First-principles data

crystal, space group, case, functional, remark, "film resistivity ρ at t = 5 nm, T = 295 K [μΩ-cm]", "film resistivity ρ at t = 10 nm, T = 295 K [μΩ-cm]", "film resistivity ρ at t = 20 nm, T = 295 K [μΩ-cm]"
GaPtSc, Pnma, "(110) single crystal, in-plane transport perpendicular to [001], fully diffuse surface scattering (p = 0)", r2SCAN + a Boltzmann size-effect model, not checked against measurements; its bulk resistivity comes from a calculation that missed its lab check, 37.5, 30.2, 26.7